DFT results

formula & space group & theory & result \\
\hline
Pt$_{2}$CuSi$_{4}$ & No. 166 & r²SCAN & imaginary dielectric function ε$_{2}$ (interband only) at 3 eV 11; imaginary dielectric function ε$_{2}$ (interband only) at 5 eV 8.8 \\
CoNi5Zn4 & P4/mmm & r²SCAN & CIE 1976 lightness 83; colour parameter a* -1; b* coordinate in CIELAB colour space 9; metric chroma C*$_{ab}$ 9 \\
Sr$_{6}$SbSe$_{4}$ & No. 63 & r2SCAN+rVV10 & formation energy -2.0 eV/atom \\
Sr3Cu9Ga2 & Immm & r²SCAN & 3d-projected electron count per Cu site in the occupied bands 9.8; DOS-weighted average of E − E$_{F}$ over occupied Cu 3d states -3.11 eV; 4s-projected electron count per Ga site in the occupied bands 1.5; DOS-weighted average of E − E$_{F}$ over occupied Ga 4s states -6.66 eV; 4p-projected electron count per Ga site in the occupied bands 3.1; DOS-weighted average of E − E$_{F}$ over occupied Ga 4p states -2.90 eV \\